reaction Ru(hfac)* + H* → Ru* + Hhfac* on Ru(0001), Hhfac: hexafluoroacetylacetone (enol), hfac: hexafluoroacetylacetonate; harmonic transition-state theory on rev-vdW-DF2 (remark: this method missed its lab check on barriers; the saddle is only one stage's, and another may be higher; the barrier may be far too high, as the path may not begin at the reactant's lowest pose; DFT didn't follow the whole path); log10(kf/s⁻¹) at 200 °C, per site at unit coverages: -5.1; log10(kf/s⁻¹) at 300 °C, per site at unit coverages: -1.7; log10(kf/s⁻¹) at 400 °C, per site at unit coverages: 0.6; 300 °C reverse rate constant per site at unit coverages, log10(k/s⁻¹): 2.0
CH3OH* → CH3O* + H* on Mo(110) precovered with 7.1 F/nm², A = 1.12 nm²; harmonic transition-state theory on RPBE//rev-vdW-DF2 (remark: the barrier may be too high, as the path starts above the reactants' lowest state; the layer rearranges into a higher form than its reference, and a lower one may exist); log10 of the rate constant of the forward reaction in s⁻¹ at 200 °C: 8.6; log10 of the rate constant of the forward reaction in s⁻¹ at 300 °C: 9.5; log10 of the rate constant of the forward reaction in s⁻¹ at 400 °C: 10.1; 300 °C reverse rate constant per site at unit coverages, log10(k/s⁻¹): 0.5